Simulation summary

With r2SCAN with semicore states, we obtain for a Ga atom (bonded to 4 O at 1.85 to 1.88 Å) in a-In–Ga–Zn–O with cation ratio In:Ga:Zn = 5:1:6 (melt-quench model no. 3, without defects) (remark: such values missed their lab check; a learned potential made the glass) a ⁷¹Ga quadrupolar coupling constant C_Q of -12.6 MHz.
Calculations on B at the N position in wurtzite gallium mononitride with r2SCAN yield a nearest-neighbour distance dNN of B (neighbour: N), charge +4 of 1.50 Å, an off-center displacement of B (charge state +4) of 3.06 Å, a nearest-neighbour distance dNN of B (neighbour: Ga), charge -2 of 1.93 Å and an off-center displacement of B (charge state -2) of 0.01 Å.
With r2SCAN+rVV10, we obtain for cubic zinc-blende Al₀.₆₇Sc₀.₃₃N with 12.5% of the cations substituted by Y (no applied stress, one SQS realization with cell contents Al₂₆Sc₁₆Y₆N₄₈) an effective CN of Al of 4.0, an average bond length of Al of 1.923 Å, an effective CN of Sc of 4.0, an average bond length of Sc of 2.086 Å, an effective CN of Y of 4.0 and an average bond length of Y of 2.217 Å.
Calculations on antipolar orthorhombic (Pbca) HfO2 with Ti on 6.25% of the cation sites (clamped to the polar phase's (111) plane at +3% biaxial strain, in its own lowest orientation, one quasi-random Hf30Ti2O64 cell) with r2SCAN+rVV10 (remark: not checked against measurements) yield a minimum pseudocubic lattice parameter of 5.048 Å, an intermediate pseudo-cubic cell parameter of 5.092 Å and a longest pseudocubic lattice parameter of 5.274 Å.